Computed values

GGA-PBE gives a neutral Sr vacancy in SrMn2O4 (C2/c) (28-atom cell) a mean radial shift ⟨Δr⟩ of the defect's first neighbours (negative if inward) of 0.225 Å and a greatest distance moved by any host atom of 0.670 Å.